interstitial In in a-SiCN:H with 21 at.% H, charge +2, mean over cells' lowest sites by DFT (r2SCAN) (remark: this method missed its lab check; the glass is a bond-switching model; the guest binds to a flaw of the glass in some cells; charge or spin leaves the guest in some cells) => d_min(In–X), X = any neighbouring atom 2.51 Å
TiCl₃ adsorbed on the Al-terminated Al₃Ti(110) surface pre-covered by 10.7 C nm⁻², 1.4 nm² cell by rev-vdW-DF2 (remark: the surface itself rearranges; a ligand has nearly left the adsorbed molecule; the layer has a lower arrangement that the search missed; may include a further rebuilding of the surface) => ΔΦ_ads 0.68 eV, highest unscaled harmonic adsorbate frequency ω_max 361 cm^-1
bilayer of GaSe-type Ga2SSe (Se-Ga-Ga-S from the bottom) on GaS in AbbA CbbC stacking, sites lettered from the bottom, anions in capitals, strained to a common lattice by rev-vdW-DF2 (remark: not checked against measurements) => electrostatic potential offset between vacuum plateaus (top minus bottom) -234.5 mV, frequency of the shearing vibration between rigid layers 14.8 cm^-1, interlayer breathing frequency ωLB in the rigid-layer model 27.2 cm^-1
the reaction SiH4* → SiH3* + H* on Si-terminated CoSi2(111) precovered with 2.7 Me-amd per nm², 1.49 nm² cell, Me-amd: N,N'-dimethylacetamidinate by harmonic transition-state theory on RPBE//rev-vdW-DF2 (remark: the layer rearranges into a lower form than its reference; the layer has a lower arrangement that the search missed; counts from the reactant's rearranged layer) => log10 of the reverse reaction rate per site in s⁻¹ at unit coverages and 300 °C -4.6
a layer of atomic F on the Al-terminated NiAl(100) surface, 4.5 F atoms/nm² by r2SCAN+rVV10 on rescaled rev-vdW-DF2 geometries (remark: the same calculation in rev-vdW-DF2 missed its lab check on pure metals; the clean slab may be magnetic; metastable, as a structure with another adatom moved lies lower) => ⟨E_ads⟩ per F, reference HF(g) − ½ H₂(g), negative if exothermic -2.24 eV
Al(CH₃)₂Br* → Al(CH₃)₂* + Br* on the Al-terminated D0₂₃ ZrAl₃(110) surface by RPBE//rev-vdW-DF2 => barrier height from the adsorbed reactant to the transition state 0.03 eV, TS energy vs. gas-phase reactant -0.61 eV
4H-SiC (11-20), clean, C atom (bonded to H and 2 C, and to Si of the surface) of intact adsorbed pyridine, coverage 0.93 per nm² by HSE06 ΔSCF on r2SCAN+rVV10 geometries (remark: not checked against measurements) => core-level C 1s binding-energy shift (relative to C bonded to H and 2 C in gaseous pyridine, 1.39 and 1.39 Å from its heavy neighbours) -1.52 eV
C* on Al/Co-terminated CoAl(110) with 6.6 Al(CH₃)* per nm², 0.91 nm² cell by rev-vdW-DF2 (remark: this method missed its lab check on clean surfaces) => formation energy ΔEf with respect to gaseous CH₄ and H₂ 2.03 eV, adsorption energy penalty vs. the clean surface (positive = weaker binding) 0.56 eV
RuSi in Pm-3m, La migration by the vacancy mechanism, on Si's site, paired with a vacancy of Si by DFT (r2SCAN) (remark: not checked against measurements; activation energies built on it missed their lab check) => 3D migration barrier 1.56 eV, energy of the highest solute–vacancy exchange transition state above the lowest-energy solute–vacancy pair 0.81 eV
N_C–H complex near the interface between SiO₂ and the polar faces of 4H-SiC, 3.9 Å into the 4H-SiC from interface 1, the Si face, (0001), of 4H-SiC against SiO2 by DFT (r2SCAN) (remark: one site in one model; the passivant doesn't stay bonded at the defect; its depth differs with its charge; not checked against measurements) => energy to release H into an interstitial site 7.0 Å into 4H-SiC, Fermi level at the 4H-SiC valence-band maximum -0.31 eV
a-InZnO (In:Zn = 2:1), O atom (neighbours In at 2.04 Å (which has 5 O), In at 2.12 Å (6 O), In at 2.30 Å (6 O), In at 2.42 Å (6 O)), defect-free, quenched sample 2, 1 eV broadening, energy scale calibrated to ZnO's measured peak by r2SCAN with half a core hole (remark: not checked against measurements; a learned potential made the glass) => σ_peak (O K-edge absorption, 1st of 4 peaks) 0.88 Mb, O K-edge absorption cross section at the 2nd of 4 peaks 0.74 Mb, O K-edge absorption cross section at the 3rd of 4 peaks 0.99 Mb, oxygen K-edge X-ray absorption cross section at peak 4 of 4 0.36 Mb
2H-AlN, O_N-Ti_Al pair, in its lowest form at each charge by DFT (r2SCAN) (remark: not checked against measurements) => relaxation volume (charge state -1, electron reservoir at the VBM) 7.0 Å^3, relaxation volume of the defect with charge -1, electron chemical potential at the CBM 0.3 Å^3, dE_f/dε_∥ ((001) biaxial strain, tension positive, charge state -1, EF = E_VBM) -305 meV/%, lowest slope of formation energy vs. tensile strain among defect orientations, uniaxial stress along [100], charge -1, Fermi level at the valence band maximum -113 meV/%, formation energy change per unit tensile strain under [100] uniaxial stress, highest value over orientations, q = -1, EF at the valence band maximum -104 meV/%
diamond cubic Si, Ga_Si-S_Si pair, in its lowest form at each charge by DD-r2SCAN => relaxation volume (charge state +1, electron reservoir at the VBM) 2.5 Å^3, relaxation volume of the defect with charge +1, electron chemical potential at the CBM -0.2 Å^3, dE_f/dε_∥ ((001) biaxial strain, tension positive, charge state +1, EF = E_VBM) -20 meV/%, lowest slope of formation energy vs. tensile strain among defect orientations, uniaxial stress along [110], charge +1, Fermi level at the valence band maximum -12 meV/%, formation energy change per unit tensile strain under [110] uniaxial stress, highest value over orientations, q = +1, EF at the valence band maximum -7 meV/%
reaction Si2Cl6* → 2 SiCl3* on Co/Si-terminated CoSi(100) precovered with 1.3 iPr-amd per nm², 1.56 nm² cell, iPr-amd: N,N'-diisopropylacetamidinate by harmonic transition-state theory on rev-vdW-DF2 (remark: this method missed its lab check on clean surfaces' barriers; only an estimate, as no saddle converged; may be too fast, as any rise to the separated fragments isn't counted) => log₁₀ of the forward rate constant kf (s⁻¹) at 200 °C 7.8, log₁₀ of the forward rate constant kf (s⁻¹) at 300 °C 8.6, log₁₀ of the forward rate constant kf (s⁻¹) at 400 °C 9.2, log10 γ (reaction probability per gas-phase collision with the surface, no blocking by the layer, 300 °C) 0.0
WCl₅* → WCl₄* + Cl* step on Si-terminated t-WSi₂(112) at a CH₃ precoverage of 4.8 nm⁻², 1.24 nm² cell by rev-vdW-DF2 (remark: this method missed its lab check on clean surfaces' barriers; an adsorbed state may be short-lived; the surface itself rearranges; the layer rearranges into a higher form than its reference, and a lower one may exist; getting through the layer probably has a higher barrier) => barrier height from the adsorbed reactant to the transition state 0.81 eV
reactant complex of the gas-phase reaction HfCp2Cl2 + Si(NH2)4 → Hf(NHSi(NH2)3)Cp2Cl + HCl, singlet; second reactant: a molecular model of an amino group; surface modeled: silicon nitride by ωB97X-D3(BJ) => interatomic distance R(Hf-Cl) for the bond cleaved during the reaction 2.59 Å, Hf-Cl Mayer bond order (bond broken by the reaction) 0.84, interatomic distance R(H-N) for the bond cleaved during the reaction 1.02 Å, H-N Mayer bond order (bond broken by the reaction) 0.88, d(Hf–N) for the bond formed by the reaction 2.38 Å, Mayer bond order of the new Hf–N bond made by the reaction 0.51
a-HfO₂ with each replaced O exchanged for 2 Br, 0.8 per nm², starting from the bare surface, recoil ejection of Br from the surface, kick along the outward normal to the Br atom, which has 2 Br-Hf bonds to the surface and lies 0.40 Å below the highest atom, 1.19 nm² cell at 0 K by DFT (r2SCAN) (remark: a learned potential made the glass) => mean length of its Br–Hf bonds with the surface prior to the kick 2.75 Å, q(Br) of the kicked atom (Bader partitioning, before recoil) -0.64 e, average net atomic charge (Bader) per Hf atom bonded to it before the recoil is applied 2.57 e
beta-Si₃N₄ in #176, vanadium atom occupying a Si lattice site, charge +1, no free-carrier scattering, 1e20 defects/cm³, 300 K, relaxation-time approximation by r2SCAN + T-matrix and Boltzmann transport (remark: this method missed its lab check on dopants that give free carriers; the defect's scattering is probably a little low; this method makes the pure crystal's conductivity far too high) => frequency below which phonons carry 50% of the heat 3.6 THz, cutoff phonon mean free path for 50% accumulation of κ_lat 370 nm
Cu in #225, gallium impurity atom on the (111) facet, unreconstructed, with the A step (close-packed, with a square microfacet), on the vicinal (557) surface with terraces 12.4 Å wide, one Ga per 7.6 Å of step by RPBE on rescaled PBEsol geometries (remark: the same calculation in r2SCAN+rVV10 missed its lab check; sensitive to the k-mesh; the binding is too near zero to tell its sign) => step binding energy (most stable step site vs. most stable terrace site, positive if the step is favored) 0.02 eV, change in step formation energy per unit length when Ga moves from a terrace site to a step site -3 meV/Å, log10 of the step-to-terrace site occupancy ratio (most stable site of each, dilute Boltzmann estimate at 25 °C) 0.4, log10 of the step-to-terrace site occupancy ratio (most stable site of each, dilute Boltzmann estimate at 200 °C) 0.2, log10 of the step-to-terrace site occupancy ratio (most stable site of each, dilute Boltzmann estimate at 400 °C) 0.2
Si vacancy plus 4 H atoms near the interface of Si₄O₅N₂ on an Si(001) substrate, 1.0 Å into the Si from interface 1 by TASK (remark: one site in one model; one charge is only metastable; the defect moves or rebonds away from this site; the same calculation in HSE06 missed its lab check) => energy of the +1/0 charge transition level above the valence-band maximum of silicon -1.57 eV
sphalerite-type CdTe, Ge_Cd defect by DD-RSH-CAM => zero-phonon transition energy for electron capture by the q = +1 defect 0.98 eV, structural relaxation energy after a defect of charge +1 captures an electron 0.34 eV, ⟨ħω⟩ (e⁻ capture, initial q = +1) 16 meV, lower bound on the Huang–Rhys factor S for electron capture in charge state +1 21.1, classical nonradiative multiphonon (NMP) barrier for electron capture in charge state +1 0.31 eV, free-to-bound emission peak (radiative electron capture, initial q = +1) 0.64 eV
uncovered GaAs (110) crystal face, etch step *GaCl2 + HCl(g) → *GaCl2-Cl + H (on 1 As), where Cl is shared with Ga (HCl splitting its H-Cl bond; once the site has reacted with 2 HCl), 1.35 nm² cell by transition-state theory on r2SCAN+rVV10 (remark: not checked against measurements; the molecule first splits at other atoms) => log10 reaction rate (s⁻¹ per free site, from gas, 1 Torr, 250 °C) 3.9, log10 reaction rate (s⁻¹ per free site, from gas, 1 Torr, 600 °C) 3.5, log₁₀ k at 25 °C from an intermediate, k in s⁻¹ -5.0, log₁₀ k at 250 °C from an intermediate, k in s⁻¹ 2.7, log₁₀ k at 600 °C from an intermediate, k in s⁻¹ 6.8
a-InZnO (In:Zn = 5:1), O atom (bonded to 2 In and 2 Zn; 3.79 Å from the defect) at an O vacancy holding one H (charge +1; as H on metal; the missing O was bonded to 3 In; nearest metals In at 2.0 Å, In at 2.0 Å, In at 2.2 Å, Zn at 3.3 Å and In at 3.6 Å) by LAK on r2SCAN geometries (remark: such values missed their lab check; a learned potential made the glass) => C_Q(¹⁷O) 3.33 MHz
reaction 5 MoOCl4(g) + 13/3 Si3H8(g) → Mo5Si3(s) + 5 SiCl4(g) + 5 SiO(g) + 52/3 H2(g) by RPBE//rev-vdW-DF2 (remark: this method missed its lab check, putting depositions too far uphill) => electronic energy change of the reaction, ΔE -7.52 eV, free energy of reaction, ΔGr, at 200 °C and a partial pressure of 1 bar for each gas -17.49 eV, free energy of reaction, ΔGr, at 300 °C and a partial pressure of 1 bar for each gas -19.37 eV, free energy of reaction, ΔGr, at 400 °C and a partial pressure of 1 bar for each gas -21.25 eV